Calculated properties

* tetragonal Sr2PtTeO6 (No. 87), at 4 GPa: PBE volume per atom 13.5 Å3/atom
* NbW3S3Se5 (Cm), -0.5% uniaxial strain along [001]: PBE+D3(BJ) maximum first-shell S–neighbour separation r_max 2.445 Å, strain averaged over the two transverse directions 0.099 %